Relaxed structures from a DFT study of these cases:
- C on N's site with added H near the interface of Si3N4 on the polar faces of GaN
- C on N's site near the interface of Si3N4 on the polar faces of GaN

They can include metastable forms and reference structures, such as a clean host or a free molecule. Learned potentials proposed many of the starting structures, and made any amorphous part.

A periodic cell (CGa75H22N145Si50), relaxed in r2SCAN:
293
Lattice="11.4786 0 0 -0.4415 11.4701 0 -0.2932 -0.2245 23.9293" pbc="T T T"
H 7.223 10.331 0.011
N 10.156 1.233 0.442
N 0.038 6.628 0.541
N 9.187 4.397 0.682
N 1.676 0.441 0.825
N 6.993 1.954 0.79
N 3.836 2.723 0.83
N 0.764 3.569 0.833
N 6.142 4.968 0.753
N 2.15 8.865 0.818
N 10.524 9.638 0.77
N 4.293 11.099 0.774
N 3.056 5.784 0.851
N 8.316 7.336 0.908
N 5.259 8.08 0.905
N 7.409 10.405 1
Ga 8.736 2.494 1.249
Ga 10.144 7.839 1.336
Ga 9.221 10.976 1.315
Ga 6.52 0.268 1.45
Ga 3.357 0.916 1.444
Ga 0.395 1.686 1.358
Ga 5.691 3.159 1.395
Ga 10.952 4.874 1.417
Ga 4.761 6.242 1.382
Ga 1.787 7.035 1.361
Ga 0.82 10.197 1.371
Ga 2.581 4.095 1.461
Ga 7.852 5.548 1.46
Ga 7.02 8.606 1.514
Ga 3.902 9.344 1.45
N 0.339 1.757 3.332
N 8.79 2.501 3.267
N 10.969 4.835 3.336
N 4.848 6.231 3.336
N 1.71 7.105 3.348
N 10.15 7.847 3.296
N 0.748 10.163 3.343
N 9.189 10.945 3.293
N 6.515 0.177 3.4
N 3.431 1.006 3.392
N 5.652 3.213 3.356
N 2.563 4.032 3.402
N 7.886 5.537 3.381
N 7.094 8.585 3.409
N 3.701 9.558 3.351
Ga 1.656 0.472 3.993
Ga 10.082 1.237 3.996
Ga 7.02 1.971 3.968
Ga 3.881 2.766 4.035
Ga 0.803 3.517 4.002
Ga 9.222 4.254 3.99
Ga 6.132 4.936 4.028
Ga 3.037 5.823 4.002
Ga -0.029 6.592 4.021
Ga 8.444 7.308 4.021
Ga 1.988 8.891 4.038
H 4.255 8.982 3.98
Ga 10.492 9.664 3.98
Ga 7.44 10.413 4.023
Ga 4.308 11.278 4.077
Ga 5.611 7.722 4.187
N 7.007 1.974 5.933
N 9.217 4.271 5.936
N 10.517 9.653 5.937
N 1.675 0.467 5.962
N 10.092 1.229 5.956
N 3.894 2.752 5.981
N 0.803 3.51 5.954
N 6.12 4.998 5.962
N 3.01 5.79 5.953
N -0.054 6.582 5.963
N 8.376 7.339 5.955
C 5.233 8.089 5.99
N 2.092 8.894 5.968
N 7.467 10.425 5.962
N 4.321 11.195 6.001
Ga 6.554 0.196 6.605
Ga 3.429 0.981 6.637
Ga 0.371 1.739 6.631
Ga 8.759 2.491 6.592
Ga 5.671 3.227 6.604
Ga 2.567 4.025 6.611
Ga 10.98 4.792 6.597
Ga 7.882 5.554 6.567
Ga 4.779 6.297 6.625
Ga 1.724 7.091 6.598
Ga 10.117 7.879 6.611
Ga 7.007 8.631 6.603
Ga 3.897 9.368 6.59
Ga 0.792 10.165 6.635
Ga 9.213 10.92 6.619
N 8.757 2.497 8.543
N 10.992 4.793 8.547
N 7.88 5.566 8.504
N 1.721 7.091 8.539
N 3.883 9.365 8.55
N 6.546 0.19 8.566
N 3.439 0.972 8.587
N 0.386 1.731 8.603
N 5.666 3.23 8.552
N 2.572 4.018 8.567
N 4.786 6.269 8.577
N 10.116 7.906 8.558
N 7.017 8.631 8.551
N 0.812 10.155 8.601
N 9.216 10.914 8.578
Ga 9.204 4.302 9.133
Ga -0.048 6.603 9.145
Ga 8.341 7.352 9.132
Ga 5.234 8.083 9.125
Ga 10.085 1.23 9.204
Ga 6.992 1.973 9.195
Ga 3.895 2.753 9.227
Ga 6.131 5.011 9.168
Ga 3.012 5.799 9.211
Ga 2.136 8.864 9.224
Ga 7.447 10.399 9.201
Ga 4.313 11.14 9.178
Ga 1.703 0.447 9.295
Ga 0.831 3.515 9.251
Ga 10.544 9.682 9.293
N 8.35 7.373 11.047
N 10.064 1.243 11.143
N 9.199 4.339 11.057
N 6.146 4.981 11.119
N -0.057 6.635 11.064
N 5.246 8.048 11.073
N 4.276 11.096 11.117
N 6.994 1.959 11.163
N 3.896 2.759 11.181
N 0.827 3.527 11.248
N 3.003 5.801 11.155
N 2.144 8.834 11.183
N 7.432 10.396 11.168
N 1.718 0.431 11.278
N 10.555 9.744 11.325
Ga 6.476 0.153 11.719
Ga 8.774 2.564 11.703
Ga 10.961 4.868 11.659
Ga 7.873 5.621 11.724
Ga 4.799 6.253 11.703
Ga 10.095 7.898 11.738
Ga 6.998 8.585 11.701
Ga 3.934 9.281 11.747
Ga 5.67 3.217 11.782
Ga 1.677 7.052 11.822
Ga 3.493 0.965 11.87
Ga 0.35 1.713 11.863
Ga 2.603 4.053 11.93
Ga 9.128 11.001 11.877
Ga 0.93 10.104 12.014
H 0.201 1.52 13.4
H 3.783 1.125 13.453
N 6.102 -0.015 13.55
N 8.946 2.949 13.556
N 10.795 5.198 13.591
N 8.083 5.773 13.641
N 5.013 6.099 13.602
N 10 7.819 13.636
N 6.985 8.279 13.594
N 1.404 7.123 13.745
N 4.061 8.676 13.745
N 2.952 4.271 13.804
N 9.026 -0.01 13.939
N 5.58 3.131 13.869
H -0.013 4.533 14.008
N 1.571 9.811 13.963
H 6.552 3.378 14.093
Si 9.151 4.57 14.088
H 4.266 9.615 14.122
Si 8.402 7.417 14.151
Si 5.497 7.606 14.194
Si -0.215 6.834 14.269
Si 4.559 4.646 14.356
H 0.447 2.655 14.454
Si 2.387 8.332 14.483
H 9.324 10.962 14.488
Si 5.59 1.319 14.571
Si 6.959 11.167 14.62
Si 8.832 1.709 14.714
N 0.552 3.393 15.156
N 7.251 1.366 15.279
Si 2.176 3.898 15.269
Si 0.896 10.592 15.255
N 1.52 0.799 15.506
N 10.671 10.637 15.68
N 9.205 4.323 15.755
N 4.654 0.447 15.906
N 10.095 1.83 15.914
N 3.368 2.73 15.851
N 5.695 7.641 15.907
N 8.471 7.855 15.859
N 6.59 10.165 15.929
N -0.384 6.784 16.019
N 4.712 4.825 16.088
Si 10.615 3.453 16.176
N 2.806 8.035 16.173
Si -0.103 0.798 16.281
Si 3.02 1.167 16.28
H 9.05 5.114 16.365
N 1.955 5.248 16.4
Si 7.04 8.58 16.443
Si 9.808 7.58 16.899
Si 4.378 7.92 16.902
N 1.292 10.024 16.899
Si 5.271 10.855 16.918
Si 4.54 3.333 16.98
H 6.422 2.049 17.058
Si 3.451 5.386 17.202
Si 0.504 5.746 17.154
Si -0.361 10.191 17.301
N 4.252 9.568 17.535
N 11.077 4.202 17.616
Si 2.514 9.16 17.603
N 5.698 2.35 17.717
H 6.813 6.038 17.837
N 2.591 1.344 17.929
N 10.307 8.909 17.944
N -0.143 0.309 18.006
N 9.4 6.429 18.09
N 4.067 6.69 18.103
N 6.859 0.111 18.172
N 3.5 3.995 18.199
N 7.089 8.758 18.156
H 2.039 0.607 18.34
H 8.751 2.13 18.641
N 0.609 6.739 18.592
Si 7.929 5.983 18.793
Si 2.67 2.725 18.933
Si 7.375 10.351 18.881
Si 5.921 1.265 19.147
N 9.644 2.197 19.123
Si 10.066 3.878 19.052
N 8.358 4.417 19.332
N 2.111 8.843 19.339
Si 10.364 0.676 19.419
Si 10.569 6.504 19.373
N 8.981 10.663 19.507
Si 10.114 9.289 19.646
Si 6.505 8.117 19.721
Si 4.28 6.269 19.825
Si 1.609 7.261 19.944
N 4.98 -0.071 19.951
N 1.295 3.02 19.961
N 3.807 2.298 20.123
N 10.929 4.97 20.078
N 5.434 4.896 20.166
N 7.502 6.853 20.248
N 2.569 5.852 20.274
N 9.905 7.763 20.32
N 4.897 7.915 20.276
N 6.641 9.747 20.319
N 6.4 2.465 20.365
Si 7.12 4.027 20.431
N 2.144 0.313 20.508
Si 1.126 4.646 20.611
N -0.025 9.882 20.602
Si 1.72 10.058 20.584
Si 4.897 3.362 20.749
Si 3.777 0.737 20.791
Si 4.783 9.73 20.803
N 10.991 0.929 21.136
Si 1.131 1.592 21.052
H -0.385 10.696 21.117
Si 8.698 7.366 21.469
H 0.168 8.228 21.524
N 0.71 7.364 21.566
N 3.14 9.873 21.678
Si 7.264 10.088 21.916
N 8.366 0.279 22.146
N 7.372 4.29 22.169
N 0.778 4.825 22.321
N 8.209 8.74 22.32
N 4.521 3.636 22.408
N 9.551 6.02 22.364
N 5.532 10.143 22.407
H 7.566 0.817 22.503
N 4.08 0.94 22.468
Si 9.806 1.254 22.497
N 1.678 2.299 22.533
N 10.126 3.028 22.517
H 5.509 6.116 22.566
Si -0.158 6.233 22.648
Si 8.975 4.389 22.834
Si 5.798 4.714 22.933
Si 3.429 2.408 23.037
Si 0.384 3.349 23.04
Si 4.052 10.831 22.953
H 1.897 8.632 23.724
H 10.145 9.398 23.678
H 7.985 7.239 23.824
H 4.99 7.919 23.813

A periodic cell (CGa75H22N145Si50), relaxed in r2SCAN:
293
Lattice="11.4786 0 0 -0.4415 11.4701 0 -0.2932 -0.2245 23.9293" pbc="T T T"
H 7.213 10.336 0.008
N 10.152 1.231 0.439
N 0.016 6.621 0.528
N 9.172 4.4 0.681
N 1.68 0.44 0.818
N 6.982 1.963 0.799
N 3.833 2.71 0.835
N 0.754 3.564 0.831
N 6.125 4.976 0.757
N 3.054 5.762 0.823
N 2.148 8.85 0.799
N 10.514 9.632 0.754
N 4.295 11.094 0.772
N 8.294 7.347 0.91
N 5.25 8.077 0.868
N 7.403 10.41 0.996
Ga 8.728 2.496 1.247
Ga 1.775 7.008 1.32
Ga 10.121 7.836 1.334
Ga 0.817 10.188 1.331
Ga 9.216 10.972 1.307
Ga 3.365 0.899 1.448
Ga 0.394 1.678 1.351
Ga 5.683 3.173 1.408
Ga 10.938 4.867 1.411
Ga 4.741 6.259 1.397
Ga 6.517 0.273 1.453
Ga 2.578 4.083 1.457
Ga 7.834 5.557 1.458
Ga 6.988 8.615 1.529
Ga 3.902 9.336 1.462
N 0.347 1.736 3.329
N 8.786 2.499 3.264
N 10.95 4.817 3.33
N 1.666 7.052 3.3
N 10.094 7.842 3.297
N 0.774 10.136 3.308
N 9.204 10.938 3.287
N 6.516 0.192 3.406
N 3.464 0.944 3.402
N 5.644 3.261 3.368
N 2.56 3.997 3.398
N 7.86 5.547 3.378
N 4.799 6.314 3.353
N 6.995 8.616 3.424
N 3.861 9.368 3.377
Ga 2.055 8.841 3.878
Ga 1.673 0.445 3.97
Ga 10.082 1.234 3.984
Ga 7.002 1.997 3.951
Ga 3.893 2.733 4.024
Ga 0.794 3.504 3.99
Ga 9.193 4.264 3.977
Ga 6.081 5.039 4.022
Ga 3.021 5.803 3.973
Ga -0.074 6.585 3.996
Ga 8.33 7.339 4.004
Ga 10.508 9.644 3.958
Ga 7.443 10.416 4.002
Ga 4.326 11.142 4.048
Ga 5.208 8.092 4.059
N 1.925 8.767 5.843
N 7.02 2.013 5.924
N 0.801 3.497 5.949
N 9.2 4.27 5.929
N 3.001 5.779 5.942
N -0.104 6.541 5.946
N 8.367 7.337 5.947
H 2.941 8.708 5.929
N 10.536 9.643 5.926
N 1.698 0.449 5.952
N 10.099 1.224 5.952
N 3.898 2.747 5.977
N 6.101 5.024 5.965
C 5.218 8.099 5.991
N 7.476 10.428 5.959
N 4.368 11.24 6.005
Ga 6.62 0.261 6.595
Ga 3.442 0.988 6.637
Ga 0.381 1.725 6.619
Ga 8.773 2.498 6.584
Ga 5.67 3.252 6.593
Ga 2.569 4.013 6.598
Ga 10.957 4.762 6.587
Ga 7.868 5.556 6.557
Ga 4.772 6.32 6.615
Ga 1.651 6.982 6.593
Ga 10.106 7.869 6.593
Ga 7.025 8.606 6.571
Ga 0.795 10.168 6.62
Ga 9.226 10.911 6.606
Ga 4.334 9.542 6.811
N 8.767 2.498 8.539
N 5.671 3.233 8.548
N 10.996 4.788 8.542
N 7.883 5.567 8.5
N 1.724 7.089 8.526
N 10.122 7.903 8.546
N 7.022 8.631 8.543
N 6.558 0.199 8.566
N 3.448 0.978 8.591
N 0.396 1.724 8.595
N 2.575 4.019 8.561
N 4.786 6.274 8.581
N 3.922 9.397 8.639
N 0.831 10.148 8.582
N 9.228 10.91 8.571
Ga 9.207 4.304 9.129
Ga -0.05 6.598 9.142
Ga 8.348 7.353 9.127
Ga 10.093 1.227 9.197
Ga 7.004 1.986 9.196
Ga 3.9 2.764 9.228
Ga 0.835 3.511 9.244
Ga 6.134 5.013 9.165
Ga 3.017 5.796 9.209
Ga 5.266 8.057 9.169
Ga 2.141 8.859 9.217
Ga 7.458 10.398 9.198
Ga 4.33 11.195 9.242
Ga 1.712 0.445 9.291
Ga 10.554 9.677 9.282
N 8.357 7.375 11.043
N 10.071 1.243 11.138
N 9.205 4.342 11.054
N 6.151 4.982 11.119
N -0.051 6.635 11.059
N 5.258 8.046 11.098
N 7.002 1.964 11.164
N 3.902 2.761 11.182
N 0.833 3.526 11.243
N 3.007 5.803 11.154
N 2.155 8.834 11.175
N 7.438 10.399 11.168
N 4.285 11.112 11.156
N 1.724 0.428 11.27
N 10.565 9.742 11.315
Ga 6.493 0.163 11.738
Ga 8.784 2.567 11.702
Ga 10.967 4.868 11.656
Ga 7.879 5.623 11.722
Ga 4.803 6.247 11.712
Ga 10.101 7.898 11.736
Ga 7.013 8.589 11.711
Ga 5.676 3.219 11.785
Ga 1.682 7.053 11.821
Ga 3.941 9.285 11.757
Ga 3.488 0.976 11.892
Ga 0.356 1.712 11.857
Ga 2.607 4.055 11.931
Ga 9.138 11.001 11.873
Ga 0.938 10.103 12.012
H 0.215 1.516 13.394
H 3.741 1.128 13.467
N 6.112 -0.002 13.564
N 8.956 2.949 13.553
N 10.801 5.199 13.588
N 8.09 5.774 13.638
N 5.019 6.099 13.607
N 10.005 7.82 13.633
N 6.992 8.281 13.599
N 1.408 7.125 13.742
N 4.065 8.679 13.747
N 2.958 4.272 13.803
N 9.035 -0.009 13.938
N 5.588 3.13 13.876
H -0.007 4.534 14.005
N 1.574 9.811 13.958
H 6.56 3.384 14.095
Si 9.158 4.571 14.085
H 4.27 9.616 14.131
Si 8.409 7.418 14.153
Si 5.503 7.607 14.197
Si -0.211 6.835 14.268
Si 4.563 4.646 14.362
H 0.454 2.654 14.453
Si 2.391 8.332 14.484
H 9.334 10.964 14.487
Si 5.614 1.329 14.593
Si 6.971 11.171 14.629
Si 8.846 1.712 14.714
N 0.557 3.395 15.151
N 7.27 1.371 15.292
Si 2.18 3.9 15.269
Si 0.9 10.591 15.252
N 1.526 0.798 15.505
N 10.675 10.637 15.678
N 3.373 2.732 15.85
N 9.21 4.321 15.751
N 4.664 0.453 15.91
N 10.106 1.83 15.911
N 5.699 7.643 15.908
N 8.475 7.855 15.859
N 6.596 10.167 15.933
N -0.382 6.783 16.016
N 4.715 4.827 16.092
Si 10.622 3.454 16.174
N 2.809 8.035 16.171
Si -0.095 0.797 16.284
Si 3.025 1.169 16.28
H 9.051 5.11 16.365
N 1.957 5.25 16.397
Si 7.044 8.58 16.444
Si 9.81 7.578 16.9
Si 4.38 7.92 16.903
N 1.293 10.02 16.895
Si 5.276 10.856 16.924
Si 4.542 3.335 16.984
H 6.431 2.059 17.07
Si 3.451 5.387 17.204
Si 0.505 5.745 17.154
Si -0.359 10.189 17.299
N 4.252 9.569 17.533
N 11.08 4.202 17.614
Si 2.514 9.159 17.604
N 5.7 2.356 17.722
H 6.814 6.035 17.831
N 2.593 1.344 17.926
N 10.308 8.908 17.942
N -0.14 0.307 18.005
N 9.399 6.425 18.087
N 4.067 6.691 18.103
N 6.858 0.113 18.175
N 3.496 3.995 18.198
N 7.089 8.758 18.155
H 2.049 0.602 18.34
N 0.608 6.739 18.589
H 8.743 2.128 18.652
Si 7.927 5.981 18.791
Si 2.67 2.723 18.934
Si 7.375 10.351 18.882
N 9.645 2.196 19.117
Si 10.063 3.877 19.05
Si 5.915 1.266 19.153
N 8.355 4.415 19.333
N 2.108 8.842 19.337
Si 10.364 0.676 19.419
Si 10.568 6.502 19.372
N 8.982 10.663 19.503
Si 10.112 9.287 19.646
Si 6.502 8.116 19.72
Si 4.278 6.267 19.827
N 4.976 -0.074 19.949
Si 1.606 7.259 19.943
N 1.296 3.018 19.961
N 3.813 2.292 20.116
N 10.928 4.968 20.074
N 5.429 4.891 20.164
N 7.497 6.85 20.244
N 2.567 5.851 20.273
N 9.899 7.761 20.316
N 4.895 7.915 20.275
N 6.639 9.746 20.317
N 6.401 2.463 20.37
Si 7.115 4.028 20.434
N 2.141 0.312 20.505
Si 1.125 4.644 20.61
N -0.027 9.88 20.602
Si 1.718 10.057 20.584
Si 3.774 0.733 20.792
Si 4.895 3.358 20.754
Si 4.78 9.729 20.803
N 10.988 0.928 21.135
Si 1.129 1.59 21.052
H -0.387 10.693 21.118
Si 8.692 7.362 21.466
H 0.164 8.225 21.521
N 0.702 7.359 21.56
N 3.137 9.87 21.676
Si 7.261 10.087 21.915
N 8.361 0.279 22.14
N 7.359 4.293 22.171
N 0.769 4.822 22.317
N 8.207 8.739 22.314
N 4.513 3.631 22.41
N 9.539 6.015 22.353
N 5.529 10.143 22.402
H 7.559 0.819 22.488
N 4.076 0.936 22.467
Si 9.8 1.254 22.497
N 1.673 2.297 22.533
N 10.116 3.028 22.515
H 5.495 6.114 22.557
Si -0.173 6.227 22.64
Si 8.962 4.388 22.834
Si 5.783 4.716 22.939
Si 3.425 2.401 23.044
Si 0.376 3.346 23.039
Si 4.05 10.826 22.955
H 1.917 8.619 23.707
H 10.116 9.382 23.664
H 7.95 7.261 23.828
H 4.992 7.904 23.777

A periodic cell (CGa75H22N145Si50), relaxed in r2SCAN:
293
Lattice="11.4786 0 0 -0.4415 11.4701 0 -0.2932 -0.2245 23.9293" pbc="T T T"
H 7.255 10.359 0.002
N 10.161 1.232 0.437
N 0.029 6.627 0.546
N 9.18 4.402 0.684
N 1.68 0.427 0.829
N 6.999 1.957 0.782
N 3.835 2.714 0.829
N 0.754 3.562 0.831
N 6.133 4.965 0.751
N 3.038 5.768 0.836
N 2.164 8.854 0.822
N 10.539 9.631 0.78
N 4.305 11.101 0.769
N 8.304 7.347 0.92
N 5.259 8.069 0.901
N 7.424 10.417 0.994
Ga 8.739 2.496 1.249
Ga 4.742 6.236 1.347
Ga 9.242 10.977 1.306
Ga 6.529 0.273 1.447
Ga 3.363 0.904 1.441
Ga 0.401 1.676 1.354
Ga 5.691 3.152 1.395
Ga 10.947 4.873 1.418
Ga 1.782 7.028 1.363
Ga 10.133 7.837 1.351
Ga 0.84 10.18 1.387
Ga 2.571 4.078 1.453
Ga 7.841 5.555 1.459
Ga 7.009 8.626 1.516
Ga 3.911 9.35 1.462
N 0.351 1.737 3.329
N 8.796 2.506 3.269
N 10.965 4.836 3.338
N 4.755 6.039 3.309
N 1.699 7.093 3.35
N 10.099 7.846 3.311
N 9.253 10.955 3.284
N 6.537 0.179 3.402
N 3.444 0.975 3.389
N 5.655 3.186 3.355
N 2.538 3.975 3.391
N 7.864 5.548 3.379
N 7.057 8.663 3.412
N 3.88 9.446 3.368
N 0.819 10.119 3.359
H 5.027 6.828 3.885
Ga 1.668 0.449 3.995
Ga 10.1 1.249 3.998
Ga 7.026 1.968 3.972
Ga 3.884 2.741 4.033
Ga 0.783 3.496 4.003
Ga 9.215 4.27 3.988
Ga 6.148 4.903 4.037
Ga 2.947 5.751 4.007
Ga -0.056 6.607 4.021
Ga 8.343 7.336 4.033
Ga 2.126 8.865 4.04
Ga 10.539 9.644 3.982
Ga 7.523 10.475 4.013
Ga 4.314 11.246 4.066
Ga 5.345 8.608 4.21
N 7.01 1.976 5.936
N 9.215 4.275 5.935
N 3.004 5.784 5.949
N 10.525 9.653 5.938
N 1.681 0.464 5.964
N 10.096 1.232 5.958
N 3.894 2.75 5.979
N 0.802 3.508 5.955
N 6.122 4.996 5.959
N -0.056 6.583 5.964
N 8.371 7.341 5.962
C 5.233 8.112 6.01
N 2.107 8.89 5.978
N 7.479 10.428 5.959
N 4.326 11.191 6.003
Ga 6.559 0.196 6.607
Ga 3.435 0.978 6.637
Ga 0.376 1.736 6.635
Ga 8.762 2.494 6.593
Ga 5.67 3.227 6.607
Ga 2.567 4.02 6.615
Ga 10.979 4.793 6.596
Ga 7.881 5.557 6.567
Ga 4.789 6.308 6.577
Ga 1.722 7.092 6.6
Ga 10.115 7.879 6.608
Ga 7.018 8.619 6.612
Ga 3.884 9.373 6.645
Ga 0.8 10.159 6.631
Ga 9.223 10.921 6.623
N 8.759 2.499 8.544
N 10.992 4.793 8.547
N 7.88 5.568 8.504
N 4.788 6.279 8.547
N 1.721 7.093 8.541
N 6.548 0.192 8.568
N 3.441 0.974 8.588
N 0.389 1.732 8.606
N 5.666 3.232 8.553
N 2.574 4.019 8.569
N 10.117 7.907 8.557
N 7.02 8.635 8.558
N 3.878 9.373 8.588
N 0.813 10.156 8.602
N 9.219 10.916 8.58
Ga 9.204 4.304 9.133
Ga -0.048 6.603 9.144
Ga 8.344 7.354 9.135
Ga 5.236 8.083 9.126
Ga 10.087 1.232 9.206
Ga 6.994 1.977 9.196
Ga 3.896 2.755 9.229
Ga 6.126 5.019 9.159
Ga 3.019 5.804 9.202
Ga 2.129 8.864 9.237
Ga 7.449 10.402 9.205
Ga 4.316 11.149 9.191
Ga 1.706 0.446 9.297
Ga 0.831 3.518 9.252
Ga 10.545 9.683 9.294
N 8.352 7.374 11.049
N 10.065 1.244 11.145
N 9.199 4.34 11.057
N 6.145 4.985 11.112
N 3.006 5.803 11.149
N -0.056 6.635 11.064
N 5.247 8.047 11.074
N 4.278 11.101 11.127
N 6.995 1.961 11.163
N 3.897 2.76 11.182
N 0.828 3.529 11.248
N 2.143 8.833 11.192
N 7.433 10.398 11.171
N 1.72 0.432 11.281
N 10.556 9.745 11.327
Ga 6.479 0.156 11.724
Ga 8.774 2.566 11.704
Ga 10.96 4.869 11.659
Ga 7.872 5.622 11.722
Ga 4.8 6.254 11.703
Ga 10.096 7.898 11.74
Ga 6.999 8.586 11.702
Ga 3.934 9.281 11.748
Ga 5.671 3.22 11.78
Ga 1.678 7.05 11.823
Ga 3.493 0.969 11.875
Ga 0.351 1.714 11.864
Ga 2.604 4.056 11.928
Ga 9.129 11.002 11.879
Ga 0.93 10.105 12.02
H 0.203 1.52 13.401
H 3.786 1.131 13.46
N 6.102 -0.015 13.553
N 8.946 2.949 13.557
N 10.794 5.198 13.592
N 8.082 5.773 13.639
N 5.013 6.098 13.602
N 10 7.818 13.637
N 6.985 8.279 13.595
N 1.404 7.121 13.746
N 4.06 8.676 13.746
N 2.952 4.271 13.803
N 9.026 -0.01 13.941
N 5.581 3.132 13.868
H -0.014 4.533 14.008
N 1.57 9.81 13.965
H 6.552 3.38 14.093
Si 9.151 4.57 14.087
H 4.266 9.614 14.124
Si 8.402 7.417 14.151
Si 5.497 7.606 14.194
Si -0.216 6.833 14.27
Si 4.558 4.645 14.356
H 0.446 2.655 14.453
Si 2.387 8.331 14.484
H 9.324 10.962 14.489
Si 5.588 1.319 14.571
Si 6.959 11.168 14.622
Si 8.831 1.71 14.716
N 0.551 3.392 15.155
N 7.251 1.367 15.281
Si 2.175 3.898 15.268
Si 0.895 10.591 15.257
N 1.518 0.798 15.507
N 10.669 10.635 15.682
N 3.367 2.729 15.85
N 9.204 4.323 15.755
N 4.652 0.446 15.906
N 10.094 1.829 15.914
N 5.694 7.639 15.907
N 8.47 7.853 15.859
N 6.589 10.164 15.93
N -0.385 6.783 16.02
N 4.711 4.824 16.088
Si 10.614 3.452 16.176
N 2.805 8.034 16.174
Si -0.105 0.797 16.282
Si 3.019 1.166 16.28
H 9.048 5.114 16.366
N 1.954 5.247 16.399
Si 7.039 8.578 16.442
Si 9.806 7.578 16.899
Si 4.377 7.918 16.902
N 1.29 10.022 16.901
Si 5.27 10.854 16.918
Si 4.539 3.332 16.98
H 6.42 2.048 17.057
Si 3.45 5.385 17.201
Si 0.503 5.744 17.155
Si -0.362 10.19 17.302
N 4.25 9.567 17.535
N 11.076 4.201 17.616
Si 2.512 9.158 17.604
N 5.697 2.349 17.717
H 6.811 6.037 17.836
N 2.589 1.343 17.928
N 10.305 8.907 17.944
N -0.145 0.308 18.006
N 9.398 6.427 18.09
N 4.066 6.688 18.103
N 6.858 0.109 18.172
N 3.498 3.993 18.198
N 7.088 8.755 18.154
H 2.041 0.603 18.34
H 8.751 2.128 18.635
N 0.607 6.737 18.593
Si 7.927 5.981 18.793
Si 2.667 2.724 18.932
Si 7.374 10.349 18.879
Si 5.919 1.263 19.146
N 9.641 2.195 19.122
Si 10.063 3.876 19.052
N 8.355 4.415 19.331
N 2.108 8.84 19.34
Si 10.362 0.675 19.419
Si 10.567 6.502 19.373
N 8.98 10.661 19.507
Si 10.112 9.287 19.647
Si 6.503 8.114 19.719
Si 4.277 6.267 19.824
N 4.978 -0.073 19.948
Si 1.607 7.259 19.945
N 1.293 3.019 19.962
N 3.806 2.295 20.12
N 10.925 4.968 20.078
N 5.431 4.893 20.166
N 7.5 6.85 20.248
N 2.567 5.851 20.276
N 9.902 7.761 20.321
N 4.896 7.913 20.275
N 6.64 9.744 20.316
N 6.398 2.463 20.365
Si 7.117 4.025 20.43
N 2.141 0.311 20.507
Si 1.123 4.645 20.612
N -0.027 9.88 20.603
Si 1.718 10.056 20.585
Si 4.895 3.359 20.748
Si 3.775 0.734 20.788
Si 4.781 9.727 20.801
N 10.988 0.928 21.135
Si 1.129 1.59 21.051
H -0.387 10.693 21.118
Si 8.695 7.363 21.47
H 0.166 8.226 21.526
N 0.706 7.362 21.568
N 3.139 9.87 21.677
Si 7.262 10.085 21.912
N 8.364 0.277 22.143
N 7.368 4.289 22.168
N 0.771 4.823 22.321
N 8.205 8.737 22.321
N 4.517 3.631 22.407
N 9.546 6.019 22.365
N 5.532 10.14 22.403
H 7.564 0.815 22.499
N 4.078 0.937 22.465
Si 9.803 1.253 22.495
N 1.673 2.295 22.534
N 10.118 3.028 22.516
H 5.502 6.112 22.565
Si -0.163 6.232 22.651
Si 8.97 4.389 22.835
Si 5.794 4.708 22.93
Si 3.426 2.403 23.036
Si 0.377 3.346 23.038
Si 4.054 10.829 22.95
H 1.917 8.624 23.729
H 10.178 9.387 23.688
H 7.97 7.261 23.836
H 4.999 7.894 23.808
